Simulation summary

Within r²SCAN, the (001) surface of ZrIn3 [I4/mmm] is found to have a surface energy per unit area of 0.91 J/m2.
CaHoO6V2 [Pc, no. 7] was studied in r2SCAN+U, where its bulk elastic modulus equals 195 GPa.
Within r²SCAN, Co2La3Sn6Tl (151) [Cmmm, no. 65] (remark: on (151), C next to Co and La, O to La and Sn) is found to have a r2SCAN dissociative adsorption energy of CO2 (adjacent fragments) of -2.40 eV.
Cs3SnTe3 [C2/c] was studied in HSE, where its calculated bandgap energy equals 1.87 eV.
InN2Y (320) [Pna21, no. 33] was studied in r²SCAN, where its surface energy per unit area equals 1.41 J/m2.
Within r2SCAN+rVV10, CsK2BS3 [Pmmn] is found to have an enthalpy of formation of -1.21 eV per atom.
Within r²SCAN, Sr2MgWO6 (strontium magnesium tungstate) [P21/c, no. 14] is found to have an enthalpy of formation of -3.02 eV per atom.
Within r2SCAN+rVV10, Se5V [P-1, no. 2] is found to have a mass density of 5.01 g/cm3, an energy above the convex hull of competing phases of 39 meV atom⁻¹ and an energy of cohesion of 3.47 eV per atom.
CaMg15In8P8N32 [P1] was studied in r2SCANh, where its calculated bandgap energy equals 3.03 eV.
Al2GaInO6 [C2/c, no. 15] was studied in r²SCAN, where its ΔE for the lowest-energy site swap of two unlike atoms equals 0.35 eV.
Within r²SCAN, a dilute Cr solute in hR24-WB3 [R-3m] is found to have a ΔH_sol(Cr on W site) of -0.50 eV, an enthalpy of solution of Cr substituting for W at the solubility limit of 0.71 eV and a Cr_W defect relaxation volume ΔV_rel of -2.8 Å³.
AgO6TaW [Ima2, no. 46] was studied in r²SCAN, where its total magnetic moment per atom equals 0.00 μ_B/atom.